Computed values

Formula, Symmetry, Case, Method, Remark, Result
ordered GaTe0.5Se0.5, -, free-standing 2D crystal, HSE06, doubtful, E_vac − E_VBM 5.9 eV
Al4Sb2AsP, #111, -, GGA-PBE, -, CBM effective mass 0.14 mₑ